Calculated properties

Crystal & Symmetry & Functional & Net moment [μB per atom] \\
\hline
ZrCoZn$_2$ & Pmmn, #59 & r²SCAN & 0.0 \\